1. pristine Ru(0001), H2O adsorbed on a full inhibitor layer of 1-octanethiol (bound by OctSH → C8H17S* + ½ H2; 5.7 per nm²), supercell area 1.57 nm², p_gas = 10 Pa: transition-state theory on r2SCAN+rVV10 (remark: this method missed its lab check on layers' densities and losses) base-10 logarithm of the equilibrium fractional coverage of the intact adsorbate at 250 °C, without reactions -8.7
2. bare TiN(100), Mo(CO)6 adsorbed on a full inhibitor layer of HCOOH (bound by HCOOH → CHO2* + ½ H2; 5.6 per nm²), less one molecule per cell,, 1.78 nm² cell: transition-state theory on r2SCAN+rVV10 (remark: not checked against measurements; its electronic state is in doubt; with estimated vibrations) Arrhenius E_des for intact molecular desorption at 250 °C 0.94 eV, log10 of the pre-exponential factor for molecular desorption in s⁻¹ at 250 °C 18.9, log10 of the first-order rate constant for molecular desorption in s⁻¹ at 150 °C 7.7, log10 of the first-order rate constant for molecular desorption in s⁻¹ at 250 °C 9.8, log10 of the first-order rate constant for molecular desorption in s⁻¹ at 350 °C 11.3
3. a-SiO2 (4.1 OH/nm²), reaction O-H* + TiBr4 → O-TiBr3* + HBr at a full inhibitor layer of (dimethylamino)trimethylsilane (bound by SiMe3(NMe2) + H* → SiC3H9* + C2H7N; 2.8 per nm²), supercell area of 1.45 nm²: r2SCAN+rVV10 (remark: one patch of a glass that a learned potential made; the slab has a lower form) atoms-in-molecules (AIM) charge of the reacting O atom at the transition state -1.43 e, atoms-in-molecules (AIM) charge of the reacting H atom at the transition state 0.36 e, atoms-in-molecules (AIM) charge of the reacting Ti atom at the transition state 2.00 e, atoms-in-molecules (AIM) charge of the reacting Br atom at the transition state -0.38 e
4. clean amorphous HfO2, reaction Ru(tmm)(CO)3 → RuC7H6O3* (in which its C bonds to the surface's O; Ru(tmm)(CO)3 = tricarbonyl(trimethylenemethane)ruthenium), supercell area 1.19 nm², p_gas = 10 Pa: transition-state theory on optB88-vdW//r2SCAN+rVV10 (remark: r2SCAN+rVV10 missed its lab check on sticking probabilities; one patch of a glass that a learned potential made) log kb (base 10, backward reaction, s⁻¹) at 250 °C 9.5
5. pristine Cu(111), tricarbonyl(1,3-cyclohexadiene)ruthenium adsorbed on a full inhibitor layer of pyridine (bound by pyridine → C5H4N* + ½ H2; 4.7 per nm²), less one molecule per cell,, supercell area of 1.48 nm²: transition-state theory on r2SCAN+rVV10 (remark: not checked against measurements; with estimated vibrations) Arrhenius E_des for intact molecular desorption at 250 °C 0.56 eV, log10 of the pre-exponential factor for molecular desorption in s⁻¹ at 250 °C 18.1, log10 of the first-order rate constant for molecular desorption in s⁻¹ at 150 °C 11.4, log10 of the first-order rate constant for molecular desorption in s⁻¹ at 250 °C 12.7
6. W(110) + (2×1)-O(3-fold hollow) at θ = 1/2, tricarbonyl(trimethylenemethane)ruthenium adsorbed on a full inhibitor layer of aniline (bound by aniline → C6H6N* + ½ H2; 3.5 per nm²), supercell area 1.70 nm², p_gas = 10 Pa: transition-state theory on r2SCAN+rVV10 (remark: not checked against measurements; with estimated vibrations) base-10 logarithm of the equilibrium fractional coverage of the intact adsorbate at 250 °C, without reactions -10.0
7. pristine Co(0001), reaction Ru(EtCp)2 → C14H17Ru* + H* (by C-H scission; Ru(EtCp)2 = bis(ethylcyclopentadienyl)ruthenium) at a full inhibitor layer of trimethoxy(propyl)silane (bound by Si(nPr)(OMe)3 → SiC6H15O3* + ½ H2; 1.4 per nm²), supercell area of 1.47 nm²: r2SCAN+rVV10 (remark: not checked against measurements; an unconfirmed saddle; the inhibitors move aside, over an unknown barrier) transition-state energy relative to the separated reactants 0.08 eV, ETS − EIS, with the adsorbed state as initial state (IS) 1.01 eV, inhibitor-induced shift in transition-state energy (inhibited minus uninhibited surface, each at its best site) 0.69 eV